The (1 1 0) surface plane of Ti5NbCo4 [P4/mmm] (8.3 Å slab) was studied in DFT-PBEsol, where its net spin moment equals 0.03 μB/atom. Within GAM, the (100) surface of AuAg8 [I4/mmm] (4.3 Å film) is found to have a calculated electronic band gap of 0.00 eV. Within DFT-HSE06, the (1 1 0) surface plane of Nb2W6Mo3 [C2/m] (4.4 Å slab) is found to have a work function of 4.29 eV. Within MS-PBEl, the (11-20) surface plane of SrMgZn2Si2 [P-3m1] (6.3 Å slab) is found to have a calculated electronic band gap of 0.00 eV. Within DFT-r2SCAN, Hf3Ti3Al2 [Pmmm] is found to have a mean density of states in a window of roughly ±0.4 eV centred on E_F of 0.937 states/eV per atom. InGa3P2Sb2 [P-4m2] was studied in DFT-HSE06, where its calculated maximum bandgap in the neighbourhood of the Fermi energy equals 0.766 eV and its calculated occupied-unoccupied gap equals 0.766 eV. Within HSE06+D3(BJ), Cu2Te [Cmcm] is found to have a mean density of states in a window of roughly ±0.2 eV centred on E_F of 0.311 states/eV per atom. Within SevenNet-0 (machine-learned potential), CoAuSn4 [R-3m] is found to have a bulk modulus B_0 of 72 GPa.